crystal	system	method	remark	energy (enthalpy) relative to Ab Bc stacking [meV per unit cell]	interlayer distance between facing atomic planes [Å]	potential step ΔV (upper minus lower vacuum) [mV]
parallel bilayer of BN with its upper layer shifted 5/12 of the cell's long diagonal from Ab Ab stacking	under a vertical pressure of 2 GPa, sites lettered from the bottom, anions in capitals, Ab Bc is at 1/3	r²SCAN+rVV10	not checked against measurements	3.83	3.165	115.2